Calculated properties

crystal	symmetry	case	method	calculated bandgap energy [eV]	lab value
tetragonal RhCu5(110) surface	P4/mmm, No. 123	3.7 Å thick film	HSE	0.00	-
monoclinic HfPt2Se3Te3	Cm, No. 8	sheet, 1 ML	r²SCAN+D3(BJ)	0.27	-
orthorhombic TiNb2Si6	C222, No. 21	-	optB86b-vdW	0.00	-
HfTeHBr	R3m	-	HSE06+D3	2.17	-
orthorhombic GaAl4PAs4(100) surface	Imm2, No. 44	8.0 Å thick film	HSE12s+SOC	1.85	-
WPd2Ag	P4/mmm	(110) surface, 3.9 Å film	HSE12s	0.00	-
Hf2RhZn	-	(110) film, approx. thickness 9 Å, Ir instead of the outermost Rh	HSEsol	0.00	-
Mg4SnSe3Te2	Cm	-	HSE	0.83	-
Rb2AgRhCl6	-	(10-10) film, approximately 12 Å thick, indexed in the ordered unit cell, with Cs on the outermost Rb sites	HSE	2.98	-
rhombohedral GeBi2S4	R-3m, No. 166	sheet, 1 ML	DFT-LDA	0.86	-
alpha-Ga2O3	R-3c	(11-20) surface, 10.0 Å film	HISS	4.34	bulk Ga2O3 (α, corundum, R-3c): band gap = 5.1 eV
hexagonal Mg2FeGa3(10-10) surface	P63/mmc, No. 194	4.5 Å thick film	HSE	0.00	-
tetragonal Al8Si	I4/mmm, No. 139	-	HSE	0.00	-
TaCrGe	P-62m	-	HSE	0.00	-
SrHSBr	P63mc	(11-20) surface, 7.0 Å film	HSE	4.26	-
tetragonal Na2CrO4 (sodium chromate(VI))	I-42m, No. 121	-	GGA-PBEsol	2.99	-